ωB97X-D3(BJ) gives the pre-reaction complex of the gas-phase protolysis InCl$_{3}$ + HCOOH → In(HCOO)Cl$_{2}$ + HCl (singlet state) an entropy at 298 K and 1 bar relative to the separated reactants of -154.5 J/(mol K) and a total Hirshfeld charge on the first reactant's atoms of -0.16 e.
ωB97X-D3(BJ) gives the reactant complex (RC) for the ligand-exchange reaction Nb(CH$_{3}$)$_{3}$Cl$_{2}$ + BH$_{3}$ → NbH(CH$_{3}$)$_{3}$Cl + BH$_{2}$Cl in the gas phase (singlet state) an entropy at 298 K and 1 bar relative to the separated reactants of -168.6 J/(mol K), a Nb-B distance (additional bond between the two reactants) of 2.30 Å, a Nb-B Mayer bond order (additional bond between the two reactants) of 0.58, a Nb-H distance (additional bond between the two reactants) of 1.93 Å, a Nb-H Mayer bond order (additional bond between the two reactants) of 0.35 and a C-B distance (additional bond between the two reactants) of 1.61 Å.
ωB97X-D3(BJ) gives the product complex for the gas-phase ligand-exchange reaction AlH(CH$_{3}$)$_{2}$ + Zn(C$_{2}$H$_{5}$)$_{2}$ → Al(C$_{2}$H$_{5}$)(CH$_{3}$)$_{2}$ + ZnH(C$_{2}$H$_{5}$) (singlet state) an entropy at 298 K and 1 bar relative to the separated reactants of -180.0 J/(mol K), a Al-Zn distance (additional bond between the two reactants) of 2.52 Å, a Al-Zn Mayer bond order (additional bond between the two reactants) of 0.20, a C-Zn distance (additional bond between the two reactants) of 2.25 Å, a C-Zn Mayer bond order (additional bond between the two reactants) of 0.41 and a total Hirshfeld charge on the first reactant's atoms of -0.04 e.
ωB97X-D3(BJ) predicts that an intermediate of the gas-phase ligand exchange Rh(C2H4)2Cp + Al(CH3)3 → Rh(C2H4)2(CH3) + Al(CH3)2Cp (spin singlet, original and newly formed bonds coexisting) has an entropy at 298 K and 1 bar relative to the separated reactants of -207.3 J/(mol K), a Rh-Al distance (additional bond between the two reactants) of 2.64 Å, a Rh-Al Mayer bond order (additional bond between the two reactants) of 0.24 and a total Hirshfeld charge on the first reactant's atoms of 0.18 e.
ωB97X-D3(BJ) predicts that the post-reactive complex for MoO$_{2}$Br$_{2}$ + Si(OSiH$_{3}$)$_{3}$ → MoO$_{2}$Br + SiBr(OSiH$_{3}$)$_{3}$ (gas phase) (doublet; second reactant: a molecular model of an E′ centre, which is a threefold Si with an unpaired electron; surface modeled: silica) has an entropy at 298 K and 1 bar relative to the separated reactants of -224.9 J/(mol K), a Mo-O distance (additional bond between the two reactants) of 2.33 Å, a Mo-O Mayer bond order (additional bond between the two reactants) of 0.17, a total Hirshfeld charge on the first reactant's atoms of -0.21 e and a net spin population on the first reactant's atoms of 0.94.
ωB97X-D3(BJ) gives the reactant complex of the gas-phase silylation MoBr4 + SiH4 → Mo(SiH3)Br3 + HBr (triplet) an entropy at 298 K and 1 bar relative to the separated reactants of -121.6 J/(mol K), a Mo-H distance (additional bond between the two reactants) of 1.98 Å, a Mo-H Mayer bond order (additional bond between the two reactants) of 0.24, a total Hirshfeld charge on the first reactant's atoms of -0.05 e and a net spin population on the first reactant's atoms of 1.97.
ωB97X-D3(BJ) gives an intermediate of the gas-phase ligand exchange Rh(CH2CHCH2)(CO)2 + SiH2Cl2 → RhCl(CO)2 + SiH2ClCH2CHCH2 (singlet, whose only reacting bonds are the old Rh-C and the new Rh-Cl) an entropy at 298 K and 1 bar relative to the separated reactants of -174.1 J/(mol K), a Rh-Si distance (additional bond between the two reactants) of 2.33 Å, a Rh-Si Mayer bond order (additional bond between the two reactants) of 0.80 and a total Hirshfeld charge on the first reactant's atoms of 0.40 e.
ωB97X-D3(BJ) predicts that the pre-reaction complex of the gas-phase oxidative addition Ni(PF$_{3}$)$_{3}$ + Si$_{2}$H$_{6}$ → Ni(SiH$_{3}$)$_{2}$(PF$_{3}$)$_{3}$ (singlet state) has an entropy at 298 K and 1 bar relative to the separated reactants of -169.7 J/(mol K), a Ni-H distance (additional bond between the two reactants) of 1.58 Å, a Ni-H Mayer bond order (additional bond between the two reactants) of 0.36 and a total Hirshfeld charge on the first reactant's atoms of -0.01 e.
ωB97X-D3(BJ) gives the prereaction complex for Al(CH$_{3}$)$_{3}$(g) + SiH(OSiH$_{3}$)$_{3}$(g) → AlH(CH$_{3}$)$_{2}$(g) + Si(CH$_{3}$)(OSiH$_{3}$)$_{3}$(g) (singlet; second reactant: a molecular model of a hydride; surface modeled: silica) an entropy at 298 K and 1 bar relative to the separated reactants of -187.9 J/(mol K), a Al-O distance (additional bond between the two reactants) of 2.03 Å, a Al-O Mayer bond order (additional bond between the two reactants) of 0.36 and a total Hirshfeld charge on the first reactant's atoms of -0.22 e.
ωB97X-D3(BJ) gives the reactant complex for MoOF$_{4}$(g) + B(OH)(OSiH$_{3}$)$_{2}$(g) → MoO(OB(OSiH$_{3}$)$_{2}$)F$_{3}$(g) + HF(g) (singlet; second reactant: a molecular model of boron's hydroxyl; surface modeled: silica) an entropy at 298 K and 1 bar relative to the separated reactants of -164.0 J/(mol K) and a total Hirshfeld charge on the first reactant's atoms of -0.10 e.
ωB97X-D3(BJ) predicts that an intermediate of the gas-phase oxidative addition Ru(dmbd)(CO)2 + CH4 → RuH(dmbd)(CH3)(CO)2 (singlet, with both the old and the new bonds; dmbd: 2,3-dimethylbutadiene) has an entropy at 298 K and 1 bar relative to the separated reactants of -129.2 J/(mol K) and a total Hirshfeld charge on the first reactant's atoms of -0.05 e.
ωB97X-D3(BJ) gives the product complex of the gas-phase ligand exchange TiF4 + Al(N(CH3)2)3 → Ti(N(CH3)2)F3 + Al(N(CH3)2)2F (singlet state) an entropy at 298 K and 1 bar relative to the separated reactants of -164.7 J/(mol K), a Ti-N distance (additional bond between the two reactants) of 2.08 Å, a Ti-N Mayer bond order (additional bond between the two reactants) of 0.65, a F-Al distance (additional bond between the two reactants) of 1.76 Å, a F-Al Mayer bond order (additional bond between the two reactants) of 0.69 and a total Hirshfeld charge on the first reactant's atoms of -0.42 e.